r2SCAN predicts that an H atom (neighbours Zn at 1.85 Å (which has 4 O); nearest O at 2.37 and 2.59 Å) with the most spin in its sphere at interstitial H (charge 0; as H on metal; nearest metals Zn at 1.9 Å, In at 2.7 Å, Ga at 2.9 Å, Ga at 3.2 Å and In at 3.2 Å) in InGaZnO4 in the amorphous state (remark: a learned potential made the glass; the structure isn't a minimum in HSE06; this form is never the stable one in HSE06) has a net s spin on the atom (in its PAW sphere) of 0.288 electrons.